Computed values

Cs7GeAs7S15 in P1, triclinic, neutral As monovacancy by r2SCAN+rVV10 -> change in net magnetic moment per vacancy 1 μB